Crystal; Case; Theory; Remark; Result
amorphous HfO2 with 6.7 OH per nm²; "reaction [CHO2]* + HfCl4 → Cl* + [CHO2]HfCl3* at a full inhibitor layer of HCOOH (bound by HCOOH + OH* → CHO2* + H2O; 6.7 per nm²), 1.19 nm² cell"; ωB97M-V//r2SCAN+rVV10; "not checked against measurements; in the adsorbed product the ligand only bridges to the surface; one patch of a glass that a learned potential made"; reaction energy (from the separated reactants to the adsorbed products) -1.49 eV
bare Cu(100) surface; "bis(ethylcyclopentadienyl)ruthenium adsorbed on a full inhibitor layer of aniline (bound by aniline → C6H6N* + ½ H2; 3.9 per nm²), surface cell area 1.01 nm², p = 10 Pa"; transition-state theory on r2SCAN+rVV10; "not checked against measurements; crowded by its periodic images; with estimated vibrations"; log10 of the equilibrium fractional coverage by the intact molecule, ignoring reactions (250 °C) -7.0
bare W(110) surface; "reaction Hf(NEtMe)4 → C12H31HfN4* + H* (by C-H scission; Hf(NEtMe)4 = tetrakis(ethylmethylamido)hafnium) at a full inhibitor layer of butanethiol (bound by BuSH → C4H9S* + ½ H2; 6.1 per nm²), surface cell area 1.48 nm², p = 10 Pa"; transition-state theory on rev-vdW-DF2//r2SCAN+rVV10; "not checked against measurements; from a constrained structure, not a true saddle; with estimated vibrations"; "Arrhenius activation energy of the reaction from the adsorbed state (250 °C) 6.44 eV; log10 of the rate constant of the reaction from the adsorbed state in s⁻¹ (250 °C) -52.7; log10 of the reaction probability per collision (250 °C) -69.3"
bare Mo(110) surface; "reaction [C4H11O3Si]H* + MoCl5 → [C4H11O3Si]MoCl4* + HCl at a full inhibitor layer of butyltrihydroxysilane (bound by Si(nBu)(OH)3 → SiC4H11O3* + ½ H2; 5.2 per nm²), surface cell area 1.54 nm², p = 10 Pa"; transition-state theory on r2SCAN+rVV10; "not checked against measurements; a product has no bond to the surface, and might desorb; an unconfirmed saddle; each molecule is taken to wait as the bound ion; the adsorbed precursor is ionized, so this holds only at about one per cell; the reference layer relaxed to a lower form; with estimated vibrations"; "log10 of the net rate per site in s⁻¹, ignoring competing reactions (250 °C) -2.1; log10 of the net rate per site in s⁻¹, ignoring competing reactions (400 °C) 0.0; log10 of the net rate per site in s⁻¹, ignoring competing reactions (550 °C) -0.1"
pristine TiN(100); "reaction Cu(dmap)2 → C10H23CuN2O2* + H* (by C-H scission, with the H going to the surface's N; Cu(dmap)2 = bis(1-dimethylamino-2-propoxo)copper), surface cell area 1.78 nm², p = 10 Pa"; transition-state theory on optB88-vdW//r2SCAN+rVV10; "r2SCAN+rVV10 missed its lab check on sticking probabilities; the adsorbed molecule has a nearly broken bond; the product can fall back, so it assumes a further step that takes 1 s; with estimated vibrations"; "log10 of the net rate per site in s⁻¹, ignoring competing reactions (150 °C) -16.0; log10 of the net rate per site in s⁻¹, ignoring competing reactions (250 °C) -12.9; log10 of the net rate per site in s⁻¹, ignoring competing reactions (350 °C) -10.8; log10 of the net rate per site in s⁻¹, ignoring competing reactions (450 °C) -9.3"
methylated a-SiO₂ (SiOCH model) with 2.8 Si-CH₃ and 1.4 OH per nm²; "trihydrido(trimethylamine)aluminium adsorbed on a full inhibitor layer of (dimethylamino)trimethylsilane (bound by SiMe3(NMe2) + H* → SiC3H9* + C2H7N; 0.7 per nm²), slab cell with a surface area of 1.45 nm²"; r2SCAN+rVV10; "one patch of a glass that a learned potential made; the slab may have a lower form"; "shortest distance from the molecule's H to the surface's Si 3.00 Å; height of the precursor's Al above the undisturbed layer's top heavy atom -0.1 Å; net Bader charge of the adsorbed molecule 0.01 e"
bare Ru(0001) surface; "HfCl4 adsorbed on a full inhibitor layer of acetone (bound by acetone → C3H5O* + ½ H2; 4.4 per nm²), slab cell with a surface area of 1.57 nm²"; r2SCAN+rVV10; "it binds more strongly between the inhibitors; the inhibitors move aside, over an unknown barrier"; "shortest distance from the molecule's Hf to an inhibitor's C 2.74 Å; height of the precursor's Hf above the undisturbed layer's top heavy atom 0.8 Å; net Bader charge of the adsorbed molecule -0.09 e"